Q: What does DFT (PBE) give for lutetium scandate in Pnma, no. 62?
A: The magnetic moment is 0.0 μB per atom.

Q: What does PBE+U give for NiMnAc2O6 in Fm-3m?
A: The magnetic moment is 0.5 μB per atom.

Task: estimate the r2SCAN+rVV10 result for ordered Sn0.25Si0.75S2 in P1, no. 1.
Answer: magnetic moment 0.0 μB per atom

Q: What does r2SCAN meta-GGA give for Ta14Re2PdSe2 in I4/mmm, no. 139?
A: The magnetic moment is 0.0 μB per atom.

Q: What does r2SCAN meta-GGA give for CuCr2S4 in Fd-3m?
A: The magnetic moment is 0.7 μB per atom.
When it is measured, the saturation moment per atom is 0.654 μB (spinel, 4 K).

Q: What does r2SCAN+U give for K3CoO4 in C2/m, no. 12?
A: The magnetic moment is 0.0 μB per atom.

Task: estimate the HSE06 hybrid DFT result for Li2TiN2 in P-4m2, no. 115.
Answer: magnetic moment 0.0 μB per atom

Q: What does r2SCAN+U give for CoH2F4(HF2) in P-1, no. 2?
A: The magnetic moment is 0.0 μB per atom.

Task: estimate the r2SCAN meta-GGA result for Li3Ag2Sb in P-62m.
Answer: magnetic moment 0.0 μB per atom

Task: estimate the r2SCAN meta-GGA result for LuCu3S4 in R3m, no. 160.
Answer: magnetic moment 0.0 μB per atom

Task: estimate the DFT (PBE) result for CeRhAl4Si2 in P4/mmm, no. 123.
Answer: magnetic moment 0.0 μB per atom

Task: estimate the r2SCANh result for LiLu5Ti2O12 in P-1, no. 2.
Answer: magnetic moment 0.0 μB per atom

Q: What does r2SCAN meta-GGA give for La5Ge3As in P63/mcm, no. 193?
A: The magnetic moment is 0.0 μB per atom.

Q: What does r2SCAN meta-GGA give for NaPa(AsO4)2 in C2/m, no. 12?
A: The magnetic moment is 0.0 μB per atom.

Task: estimate the r2SCAN meta-GGA result for Ba2Mn2CuGaP4 in P42/nmc.
Answer: magnetic moment 0.0 μB per atom

Q: What does r2SCAN+D4 give for beta-NaFeO2-type lithium gallium sulfide?
A: The magnetic moment is 0.0 μB per atom.

Q: What does r2SCAN+D4 give for tetragonal tungsten(VI) oxide in P4/ncc, no. 130?
A: The magnetic moment is 0.0 μB per atom.

Q: What does r2SCAN meta-GGA give for disilicon dinitride oxide in P42/m, no. 84?
A: The magnetic moment is 0.0 μB per atom.

Q: What does r2SCAN+rVV10 give for CrSbO4 in Cmmm?
A: The magnetic moment is 0.0 μB per atom.

Task: estimate the r2SCAN meta-GGA result for Ca6Au2Pb in Immm, no. 71.
Answer: magnetic moment 0.0 μB per atom

Task: estimate the r2SCAN meta-GGA result for Lu3BiO3 in Imm2, no. 44.
Answer: magnetic moment 0.0 μB per atom

Q: What does r2SCAN meta-GGA give for ordered K0.5Li0.5PO3 in P21, no. 4?
A: The magnetic moment is 0.0 μB per atom.

Task: estimate the r2SCAN+D4 result for tetragonal LaOCl in P4/nmm.
Answer: magnetic moment 0.0 μB per atom

Q: What does r2SCAN+rVV10 give for Tl2CuF4 in P21/c?
A: The magnetic moment is 0.1 μB per atom.